Calculated properties

RbPaCl₅ [#15] was studied in r²SCAN+rVV10 shifted to the HSE06 gap, where its refractive index at 589 nm (at 18° from c) equals 1.67, its refractive index at 589 nm (along b) equals 1.73 and its refractive index at 589 nm (at 43° from a) equals 1.73.
Within r²SCAN shifted to the HSE06 gap, Na2ZnSi2S6 [Cc] is found to have a refractive index at 589 nm (at 23° from a) of 2.13, a refractive index at 589 nm (along b) of 2.16 and a refractive index at 589 nm (at 34° from c) of 2.16.